Computed values

With r²SCAN, we obtain for CaSc₂Pd₄Ge₄ (space group Immm, #71) a Ca-3d N(E_F) per eV per Ca atom of 0.20, a Sc-3d N(E_F) per eV per Sc atom of 0.42, a Pd-4d N(E_F) per eV per Pd atom of 0.17, a Ge-4s N(E_F) per eV per Ge atom of 0.012 and a Ge-4p N(E_F) per eV per Ge atom of 0.32. With r²SCAN, we obtain for GeSi₃ (space group P4̄m2, #115) a bulk modulus K of 91 GPa. With r²SCAN, we obtain for BaCu₅Au₇ (space group Imm2, #44) a reflectivity for light of wavelength 450 nm of 52 %, a reflectivity for light of wavelength 550 nm of 60 %, a reflectivity for light of wavelength 633 nm of 65 % and a reflectivity for light of wavelength 650 nm of 66 %. With r2SCAN+U, we obtain for CoRuF₆ (space group P1, #1) a bulk modulus K of 67 GPa. Calculations on La₃Ag₃Al (space group C2/m, #12) with r²SCAN yield a NN Ag–Al separation of 2.62 Å, a nearest-neighbour Ag–Ag distance of 2.86 Å and a NN La–Ag separation of 3.22 Å. With r²SCAN, we obtain for Mg₄Ag₁₅In (space group P4/mmm, #123) an ε_2 at 3 eV excluding the intraband (Drude) term of 5.7 and an ε_2 at 5 eV excluding the intraband (Drude) term of 3.2. With r²SCAN, we obtain for TlBiP₂S₆ (space group P2₁, #4) an E(VB) − E(VB−1) of 0.04 eV. Calculations on the 99Ru Mössbauer spectrum of MgRu₂Ga₂ (space group P4/mbm, #127) with r²SCAN yield an isomeric shift of ruthenium referred to Ru metal of -0.68 mm/s, a ruthenium nuclear quadrupole coupling e²Qq of -0.22 mm/s, a V_zz(Ru) of -2.85 ×10²¹ V/m² and a Ru-site field-gradient asymmetry parameter of 0.02.